Crystal	Symmetry	Case	Method	Calculated lowest direct band-gap energy E_dir [eV]
HfZrTi2O8	Cm	-1.6% biaxial strain in the (001) plane	GGA-PBEsol	3.004